Q: What does PBEsol on r2SCAN geometries give for Sn substituted at the Nb position in non-crystalline NbN (mean across local environments, one per site) (remark: not checked against measurements; a learned potential made the glass; sites were chosen for an easy hop of the host's atom)?
A: The barrier to hop into a neighbouring Nb vacancy is 0.72 eV.